[rigid-ion Morse (force field)] Mg1 O3 Zn2 (Cm, No. 8): energy difference ΔE with respect to the Cmc21 arrangement having 33% dissimilar-atom pairs = 0.340 meV per atom